Calculated properties

RhTe8 [R-3] by r2SCAN+rVV10 → occupied Rh d-state mismatch relative to copper 0.20 eV
RhTe4 [P21/c, monoclinic] by r2SCAN+rVV10 → occupied Rh d-state mismatch relative to copper 0.26 eV